Simulation summary

Task: estimate the r2SCAN+rVV10 result for a neutral P atom on N's site in clean InN(0001)-2×2 with In adatoms (1.30 nm² cell) (remark: this method missed its lab check; its electronic state is in doubt).
Answer: segregation energy from the sixth atomic layer to the second atomic layer (negative if favourable) -0.70 eV

Q: What does rev-vdW-DF2//r2SCAN+rVV10 give for a neutral Y atom on Ga's site in GaN(000-1):H (θ(H) = 3/4, in-plane cell area 1.05 nm²) (remark: r2SCAN+rVV10 missed its lab check)?
A: The segregation energy from the sixth atomic layer to the second atomic layer (negative if favourable) is -0.21 eV.

Q: What does rev-vdW-DF2//r2SCAN+rVV10 give for a neutral S atom on N's site in H-covered GaN(0001) (H on three top atoms in four, 1.05 nm² cell) (remark: r2SCAN+rVV10 missed its lab check; the polar slab has an unscreened field; the reference has a trapped carrier, so it depends on that one's depth)?
A: The segregation energy from the sixth atomic layer to the second atomic layer (negative if favourable) is -1.35 eV and the segregation energy from the sixth atomic layer to the fourth atomic layer (negative if favourable) is -0.45 eV.